Simulation summary

A thin (010)-oriented layer of ZrNi intermetallic (~10 Å thick) was studied in GGA-PBE, where its DOS near EF (about ±0.2 eV) equals 0.914 states/eV per atom.
A thin (110)-oriented layer of W (thickness ≈ 9 Å, Mo substituted for the outermost W) was studied in LDA, where its DOS near EF (about ±0.2 eV) equals 0.906 states/eV per atom.
The (010) surface of TaW (Cmmm) (9.3 Å film) was studied in r²SCAN, where its DOS near EF (about ±0.2 eV) equals 0.739 states/eV per atom.
A thin (110)-oriented layer of hafnium silicide HfSi₂ (thickness ≈ 11 Å, Ti substituted for the outermost Hf) was studied in GGA-PBE (remark: doubtful), where its DOS near EF (about ±0.2 eV) equals 0.355 states/eV per atom.
Within GGA-PBE, tetragonal cobalt nickel silicide CoNiSi₄(100) (P4/nmm) (t_film = 7.6 Å) is found to have a DOS near EF (about ±0.2 eV) of 0.417 states/eV per atom.
Within LDA, the (010) surface of orthorhombic TaMo₄ intermetallic (Fmmm) (t_film = 6.7 Å) is found to have a DOS near EF (about ±0.2 eV) of 1.022 states/eV per atom.
Within revPBE, a thin (111)-oriented layer of Ni₃Fe intermetallic (thickness ≈ 8 Å, Pd substituted for the outermost Ni) is found to have a DOS near EF (about ±0.2 eV) of 0.717 states/eV per atom and a largest single-site spin moment (m_max) of 3.123 Bohr magnetons.
Within GGA-PBEsol, cubic Ta₃Cu intermetallic (Pm-3m) is found to have a DOS near EF (about ±0.2 eV) of 1.160 states/eV per atom and an average electron speed at the Fermi level of 3.829 10⁵ m/s.
Within PBE+D3(BJ), a two-dimensional crystal of rhombohedral zirconium bromide ZrBr (R-3m) (1 ML) (remark: doubtful) is found to have a DOS near EF (about ±0.2 eV) of 0.198 states/eV per atom.
Within r²SCAN, a thin (100)-oriented layer of niobium tungsten oxide NbWO₄ (~10 Å thick ({110} of the parent tetragonal lattice), outermost O replaced by S) is found to have a DOS near EF (about ±0.2 eV) of 0.494 states/eV per atom.
Within GGA-PBEsol, the (11-20) surface of rhombohedral RuCo intermetallic (R-3m) (t_film = 5.2 Å) (remark: not the ground state) is found to have a DOS near EF (about ±0.2 eV) of 1.513 states/eV per atom, a spin polarization near the Fermi level of -4.06 % and a largest single-site spin moment (m_max) of 1.517 Bohr magnetons.
Within rev-vdW-DF2, the (100) surface of tetragonal Y₂Pd₂Pb intermetallic (P4/mbm) (t_film = 7.7 Å) (remark: doubtful) is found to have a DOS near EF (about ±0.2 eV) of 0.676 states/eV per atom.